Simulation summary

r2SCAN predicts that RaAl₂O(BO₃)₂ (R32, no. 155) has a formation energy relative to the convex hull of 16 meV/atom, a crystal binding energy relative to isolated atoms of 6.45 eV atom⁻¹, a ρ of 3.74 g cm⁻³ and a formation energy with SOC of -3.035 eV atom⁻¹. r2SCAN predicts that Ti₂TaPt (Ama2, no. 40) has a volume of 16.2 Å³ per atom. r2SCAN predicts that RuSbTe (Pmn2₁, no. 31) has a magnitude of the Sb quadrupole coupling constant of 381 MHz, a highest pure quadrupole resonance frequency of antimony of 105 MHz, a Vzz(Te) of -11.7 ×10²¹ V/m² and a ηQ(Te) of 0.22. r2SCAN gives ZrFe₂B₂ (I4/mmm, no. 139) an ε1 at 633 nm of -2.3 and an imaginary permittivity ε″ at 633 nm of 20. r2SCAN predicts that Pd2GeSi (P21/m) has a spectral position of the reflectivity minimum of 720 nm and a reflectivity at the dip of 50 %. r2SCAN predicts that Na2NbPN4 (I-4) has an avg. Bader charge (Na) of 0.86 e, an avg. Bader charge (Nb) of 2.39 e, an avg. Bader charge (P) of 3.57 e and an avg. Bader charge (N) of -1.92 e. r2SCAN gives Ti₂NbPt₉ (P4/mmm, no. 123) a Ti 3d contribution to N(EF) in states per eV per Ti atom of 1.49, a Nb 4d contribution to N(EF) in states per eV per Nb atom of 2.06 and a Pt 5d contribution to N(EF) in states per eV per Pt atom of 0.25. r²SCAN shifted to the HSE06 gap predicts that RbLi₂(OH)₃ (P2₁/m, no. 11) has a direct absorption onset at α = 1 μm⁻¹ of 6.46 eV, a computed energy difference ΔE (absorption onset minus band gap) of 0.06 eV, a direct absorption onset at α = 10 μm⁻¹ of 7.35 eV, a direct optical absorption coefficient α at λ = 589 nm of 0.00 per μm and an ideal solar conversion efficiency of a 0.5 micron thick PV cell without phonon-assisted absorption of 0.0 %. r²SCAN+rVV10 gives Ba₄MnP₄ (P4₂/nmc, no. 137) a volume of 31.1 Å³ per atom. r2SCAN predicts that Li8PbSn2 (R-3m) has a R(450 nm) of 39 %, a R(550 nm) of 35 %, a R(633 nm) of 35 % and a R(650 nm) of 36 %. r²SCAN shifted to the HSE06 gap gives Rb5(HF2)F4·2H2O (Pccn) a na(589 nm) of 1.43, an index of refraction for b-polarized light (589 nm) of 1.44 and a c-axis refractive index at 589 nm of 1.44. r²SCAN+rVV10 predicts that PdSb₂S₄ (P2₁/c, no. 14) has an effective hole mass parallel to b of 0.35 m_e, a m*h (∥ [101]) of 0.45 m_e and a hole mass 20° off [10−1] of 2.0 m_e. r2SCAN gives Sr3Au6Ge2Si (P-3m1) an ε2^inter(0.5 eV) of 14, an ε2^inter(0.75 eV) of 12, an ε2^inter(1 eV) of 14, an ε2^inter(1.25 eV) of 14, an ε2^inter(1.5 eV) of 16 and an ε2^inter(2 eV) of 18. r²SCAN+rVV10 gives Ta2VTe6 (C2/m) a plasma frequency of 1.79 eV, a Fermi velocity vF (rms) of 3.64 ×10⁵ m/s, a ρ·λ of 60.6 ×10⁻¹⁶ Ω m², a smallest principal plasma frequency of 0.60 eV, a largest intraband plasma frequency of 2.67 eV and an electrical resistivity times electron mean free path (ρ·λ) for transport along the best axis of 28.4 ×10⁻¹⁶ Ω m². r2SCAN predicts that YScHf (Cmcm, no. 63) has an ε2^inter(0.5 eV) of 53, an ε2^inter(0.75 eV) of 40, an ε2^inter(1 eV) of 30, an ε2^inter(1.25 eV) of 29, an ε2^inter(1.5 eV) of 22 and an ε2^inter(2 eV) of 21. r2SCAN gives Ti₂ZnAl (P4/mmm, no. 123) a 11 component of the elastic stiffness tensor in Voigt notation of 165 GPa, a 12 component of the elastic stiffness tensor in Voigt notation of 101 GPa, a 13 component of the elastic stiffness tensor in Voigt notation of 71.1 GPa, a 33 component of the elastic stiffness tensor in Voigt notation of 203 GPa, a 44 component of the elastic stiffness tensor in Voigt notation of 110 GPa and a 66 component of the elastic stiffness tensor in Voigt notation of 96.5 GPa. r²SCAN+rVV10 gives TbTe3 (Cmcm) a 44 component of the elastic stiffness tensor in Voigt notation of 14.9 GPa, a 55 component of the elastic stiffness tensor in Voigt notation of 54.7 GPa and a 66 component of the elastic stiffness tensor in Voigt notation of 15.7 GPa. r²SCAN+rVV10 predicts that CaBi₃ (Cmcm, no. 63) has an enthalpy of formation of -0.43 eV atom⁻¹. r2SCAN gives In₃AsS₂ (Immm, no. 71) a volume of 22.5 Å³ per atom. HSE06 gives KMgInP2 (C2/m) a computed minimum direct band gap of 1.84 eV and a computed electronic band gap Eg with SOC included of 1.82 eV. r²SCAN+U+rVV10 shifted to the HSE06 gap predicts that Sn₂MoF₈ (P-1, no. 2) has a n (λ = 589 nm, E at 45° to a) of 1.79, a refractive index for 589 nm light polarised at an angle of 48° to the b-axis of 1.90 and a n at 589 nm along the indicatrix axis 5° from the crystallographic c axis of 1.93. r²SCAN+U predicts that SrMn₄F₁₂ (Im-3m, no. 229) has a magnetisation μ0M of 0.82 T and a P(EF) of 100 %. r²SCAN+U shifted to the HSE06 gap predicts that CrTcO4Cl (P-1) has a computed energy difference ΔE (absorption onset minus band gap) of 0.13 eV, a direct absorption onset at α = 10 μm⁻¹ of 2.12 eV, a direct optical absorption coefficient α at λ = 589 nm of 8.9 per μm and an ideal solar conversion efficiency of a 0.5 micron thick PV cell without phonon-assisted absorption of 23.1 %. r²SCAN+rVV10 predicts that Tl₂SnTe₅ (I4/mcm, no. 140) has a 11 component of the elastic stiffness tensor in Voigt notation of 35.5 GPa, a 12 component of the elastic stiffness tensor in Voigt notation of 19.8 GPa, a 13 component of the elastic stiffness tensor in Voigt notation of 17.5 GPa, a 33 component of the elastic stiffness tensor in Voigt notation of 67.3 GPa, a 44 component of the elastic stiffness tensor in Voigt notation of 13.5 GPa and a 66 component of the elastic stiffness tensor in Voigt notation of 16.5 GPa.